Simulation summary

With r2SCAN+rVV10, we obtain for the reaction O-H* + MoO2Cl2 → O-MoO2Cl* + HCl at a full inhibitor layer of butylphosphonic acid (bound by BuPO3H2 + OH* → PC4H10O3* + H2O; 0.7 per nm²) on methylated a-SiO2 representing SiOCH, with surface densities of 2.8 nm⁻² for Si-CH3 and 1.4 nm⁻² for OH (in-plane cell area 1.45 nm²) (remark: not checked against measurements; one patch of a glass that a learned potential made; the slab may have a lower form) an adsorbed-product state energy with respect to the isolated reactants of 0.26 eV.
Calculations on CH3C(C)N(a) → CH3CC(a) + N(a) on NiAl(110)-Al/Ni with RPBE//rev-vdW-DF2 (remark: not checked against measurements) yield a reaction energy for separately adsorbed reactants and products of 0.15 eV.
Calculations on CH3OH(a) → CH3O(a) + H(a) on the Si-terminated (111) face of CoSi2 with RPBE//rev-vdW-DF2 (remark: not checked against measurements) yield a reaction energy for separately adsorbed reactants and products of -0.58 eV.
Calculations on the reaction TiCl4 → TiCl3* + Cl* (dissociative adsorption) on adsorbate-free Ru(0001) (in-plane supercell area 1.01 nm²) with RPBE//r2SCAN+rVV10 (remark: not checked against measurements; other bonds change too) yield a reaction energy ΔE, separated reactants → product of -0.94 eV.
Calculations on Si–F bond cleavage in SiF* to form Si* and F* on Si-terminated IrSi(011) (axis convention b < a < c) with optB88-vdW//rev-vdW-DF2 (remark: not checked against measurements) yield a reaction energy for separately adsorbed reactants and products of -0.18 eV.
Calculations on the elementary step NH3* → NH2* + H* on Cl-covered Rh(111) with 7.0 preadsorbed Cl atoms per nm² (slab cell with a surface area of 1.01 nm²) with RPBE//rev-vdW-DF2 (remark: not checked against measurements) yield a reaction energy for separately adsorbed reactants and products of 1.16 eV.
With HSE06-D3(BJ)//r2SCAN+rVV10, we obtain for the etch step (*Si)2(*SiH)SiH + F2(g) → (*Si)2SiHF + *SiHF (F2 breaking the Si-Si dimer bond) on Si(100)-(2×1), with one H on each dimer atom (1.18 nm² cell) (remark: not checked against measurements) a ΔE_rxn (separated reactants → product) of -7.70 eV and a reaction energy ΔE = E(product) − E(separated reactants), most favorable site found of -7.77 eV.
Calculations on Al(CH3)2ClF(a) → Al(CH3)2Cl(a) + F(a) on the Al-terminated (110) face of Al3Ta with rev-vdW-DF2 (remark: this method puts whole depositions too far uphill) yield a reaction energy for separately adsorbed reactants and products of 0.23 eV.
Calculations on the reaction C2H4* → CH2CH* + H* on Si-terminated Mo5Si3(110) with r2SCAN+rVV10//rev-vdW-DF2 (remark: not checked against measurements) yield a reaction energy for separately adsorbed reactants and products of 0.25 eV.
Calculations on the step SiCH3* + H* → CH4* + Si* on the (110) facet of Mo with RPBE//rev-vdW-DF2 (remark: not checked against measurements) yield a reaction energy for separately adsorbed reactants and products of 0.67 eV.
Calculations on the reaction BuPO3H2 → PC4H10O3* + H* (BuPO3H2 = butylphosphonic acid) on AlN(0001) with 0.75 ML NH2 + 0.25 ML NH3 on the surface Al atoms (in-plane cell area 1.00 nm²) with rev-vdW-DF2//r2SCAN+rVV10 (remark: not checked against measurements; the polar slab has an unscreened field) yield an adsorbed-product state energy with respect to the isolated reactants of -1.43 eV.
With rev-vdW-DF2//r2SCAN+rVV10, we obtain for the reaction BuPO3H2 → O2P(OH)Bu* + H* (by O-H scission; BuPO3H2 = butylphosphonic acid) on amorphous RuO2 film on Ru(0001) bearing 3.8 OH/nm² (model of the native oxide on Ru) (in-plane cell area 1.57 nm²) (remark: not checked against measurements; its electronic state is in doubt; one patch of a glass that a learned potential made) an adsorbed-product state energy with respect to the isolated reactants of -1.67 eV.